crystal, symmetry, system, method, surface energy [J/m2]
Fe3Co, Pmma, "(100) surface, 5.9 Å film", PET-OMat-S (machine-learned potential), 2.47
LaIn3(111) surface, Pm-3m, film 13.9 angstroms in thickness, PET-OMAD-S (machine-learned potential), 0.64